First-principles data

1. clean Cu(111), C atom (bonded to 2 H, N and C; one of 4 alike) of intact adsorbed Zr(NEtMe)4, 0.67 nm⁻² coverage: RPBE ΔSCF on r²SCAN+rVV10 geometries (remark: its lab check passed, but had no case like this) C 1s core-level binding energy (CLBE, Fermi-level reference, aligned to one measured peak) 285.59 eV
2. bare Co(0001), C atom (bonded to 3 H and C) of intact adsorbed EtCOOH, coverage 1.19 per nm²: r²SCAN ΔSCF on r²SCAN+rVV10 geometries (remark: its lab check passed, but had no case like this; the hole is probably overscreened in this small cell) C 1s core-level binding energy (CLBE, Fermi-level reference, aligned to one measured peak) 285.39 eV
3. GaAs(100)-(2×2), ending in As dimers with one H each, C atom (in C5H16NSi, which has no bond to the surface; bonded to 3 H and Si; C-Si 1.85 Å; one of 2 alike) of reacted SiMe3(NMe2) (turned into C5H16NSi (with H from the slab, with no bond to the surface)), 0.78 nm⁻² coverage: HSE06 ΔSCF on r²SCAN+rVV10 geometries (remark: its lab check passed, but had no case like this; other products may be lower) BE(C 1s) relative to E_vac of the surface prior to adsorption (single-line experimental calibration) 289.83 eV
4. amorphous Si3N4 (NH2: 4.3 nm⁻², NH: 4.3 nm⁻²), C atom (in a molecule with no bond to the surface; bonded to H, O and 2 C) of intact adsorbed iPrOH, 0.86 nm⁻² coverage: r²SCAN ΔSCF on r²SCAN+rVV10 geometries (remark: its lab check passed, but had no case like this; one small patch, and a learned potential made the glass; the surface is metastable, as it has a lower form) BE(C 1s) relative to E_vac of the surface prior to adsorption (single-line experimental calibration) 290.78 eV
5. clean AlN(10-10), C atom (bonded to 2 F and 2 C; one of 4 alike) of intact adsorbed octafluorocyclobutane, 1.08 nm⁻² coverage: HSE06 ΔSCF on r²SCAN+rVV10 geometries (remark: its lab check passed, but had no case like this; less sure, as electrons probably drifted into a level that the hole pulls down) BE(C 1s) relative to E_vac of the surface prior to adsorption (single-line experimental calibration) 296.72 eV
6. bare Al(111), C atom (in CO; bonded to O, and to Al of the surface; one of 2 alike) of the adsorbed product of the step W(CO)5* → W(CO)4* + CO* (earlier: W(CO)6 dissociates at its bond to CO), coverage 0.91 per nm²: RPBE ΔSCF on r²SCAN+rVV10 geometries (remark: its lab check passed, but had no case like this; the product may have lower forms) C 1s core-level binding energy (CLBE, Fermi-level reference, aligned to one measured peak) 285.59 eV
7. (0001) face of hexagonal-phase La2O3 after hydroxylation, with OH at an areal density of 10.0 nm⁻², C atom (in C4H12N2Zr; bonded to 3 H and N; one of 4 alike) of the adsorbed product of the step O-H* + O-Zr(NMe2)3* → (O)2Zr(NMe2)2* + HNMe2 (earlier: Zr(NMe2)4 binds at O-H and loses NMe2 as HNMe2), 0.83 nm⁻² coverage: r²SCAN ΔSCF on r²SCAN+rVV10 geometries (remark: its lab check passed, but had no case like this; one of several forms of this termination; the surface is metastable, as it has a lower form; the product may have lower forms; a little less sure, as it converged slowly) BE(C 1s) relative to E_vac of the surface prior to adsorption (single-line experimental calibration) 289.15 eV
8. clean Ir(111), C atom (in C11H10Co2O5; bonded to O and Co; one of 3 alike) of the adsorbed product of the step CCTBA → CO* + C11H10Co2O5* (CCTBA dissociates at its Co-C bond), 0.98 nm⁻² coverage: RPBE ΔSCF on r²SCAN+rVV10 geometries (remark: its lab check passed, but had no case like this; the product may have lower forms; a charge-transfer final state, so the main line may lie higher) C 1s core-level binding energy (CLBE, Fermi-level reference, aligned to one measured peak) 286.04 eV